Computed values

crystal	symmetry	system	functional	result
Zr2BCl2	P-3m1	-	r2SCAN+D4, for the best-conducting or the mean polarisation	photon energy at which the interband ε2 reaches 1 for the best-conducting or the mean polarization 1.13 eV; energy of the lowest-lying plasmon mode for the most conducting or the mean polarization 6.18 eV
Na2TiNiH6	P4mm	-	r2SCAN+rVV10, for the best-conducting or the mean polarisation	photon energy at which the interband ε2 reaches 1 for the best-conducting or the mean polarization 0.49 eV; energy of the lowest-lying plasmon mode for the most conducting or the mean polarization 4.73 eV
InCsI3	Pm-3m	-	r2SCAN+rVV10, for the best-conducting or the mean polarisation	photon energy at which the interband ε2 reaches 1 for the best-conducting or the mean polarization 2.22 eV; energy of the lowest-lying plasmon mode for the most conducting or the mean polarization 1.30 eV
YBr2 (yttrium dibromide)	I4/mmm	-	r2SCAN+rVV10, for the best-conducting or the mean polarisation	photon energy at which the interband ε2 reaches 1 for the best-conducting or the mean polarization 0.88 eV; energy of the lowest-lying plasmon mode for the most conducting or the mean polarization 2.37 eV
Li5H3	P-3m1	-	r2SCAN, for the best-conducting or the mean polarisation	photon energy at which the interband ε2 reaches 1 for the best-conducting or the mean polarization 5.05 eV; energy of the lowest-lying plasmon mode for the most conducting or the mean polarization 2.77 eV
SrPtN	P4/mmm	-	r2SCAN, for the best-conducting or the mean polarisation	photon energy at which the interband ε2 reaches 1 for the best-conducting or the mean polarization 0.77 eV; energy of the lowest-lying plasmon mode for the most conducting or the mean polarization 3.97 eV
C15 Laves phase BaPd2	Fd-3m	-	r2SCAN, for the best-conducting or the mean polarisation	photon energy at which the interband ε2 reaches 1 for the best-conducting or the mean polarization 0.31 eV; energy of the lowest-lying plasmon mode for the most conducting or the mean polarization 8.06 eV
L12 Pd3Y	-	-	r2SCAN, for the best-conducting or the mean polarisation	photon energy at which the interband ε2 reaches 1 for the best-conducting or the mean polarization 0.93 eV; energy of the lowest-lying plasmon mode for the most conducting or the mean polarization 0.95 eV
Ti2Sr2O5	P4/mmm	-	r2SCAN, for the best-conducting or the mean polarisation	photon energy at which the interband ε2 reaches 1 for the best-conducting or the mean polarization 4.08 eV; energy of the lowest-lying plasmon mode for the most conducting or the mean polarization 2.33 eV
K6HCl3	R3m	-	r2SCAN, for the best-conducting or the mean polarisation	photon energy at which the interband ε2 reaches 1 for the best-conducting or the mean polarization 4.93 eV; energy of the lowest-lying plasmon mode for the most conducting or the mean polarization 1.75 eV
ScCl2 (scandium(II) chloride)	P-3m1	-	r2SCAN+rVV10, for the best-conducting or the mean polarisation	photon energy at which the interband ε2 reaches 1 for the best-conducting or the mean polarization 5.37 eV; energy of the lowest-lying plasmon mode for the most conducting or the mean polarization 2.34 eV
ZrNaS2	R-3m	-	r2SCAN, for the best-conducting or the mean polarisation	photon energy at which the interband ε2 reaches 1 for the best-conducting or the mean polarization 2.59 eV; energy of the lowest-lying plasmon mode for the most conducting or the mean polarization 1.81 eV
Y2HS2	P4/nmm	-	r2SCAN+rVV10, for the best-conducting or the mean polarisation	photon energy at which the interband ε2 reaches 1 for the best-conducting or the mean polarization 0.55 eV; energy of the lowest-lying plasmon mode for the most conducting or the mean polarization 1.96 eV
MoW2NbS8	Pmm2	-	r2SCAN, for the best-conducting or the mean polarisation	photon energy at which the interband ε2 reaches 1 for the best-conducting or the mean polarization 0.49 eV; energy of the lowest-lying plasmon mode for the most conducting or the mean polarization 9.18 eV
InCa3S4	I4/mmm	-	r2SCAN+rVV10, for the best-conducting or the mean polarisation	photon energy at which the interband ε2 reaches 1 for the best-conducting or the mean polarization 2.57 eV; energy of the lowest-lying plasmon mode for the most conducting or the mean polarization 1.47 eV
Li2Sb	Pmmn	wavelength: 555, thickness: 10	PBEsol, for the best-conducting or the mean polarisation	photon energy at which the interband ε2 reaches 1 for the best-conducting or the mean polarization 0.78 eV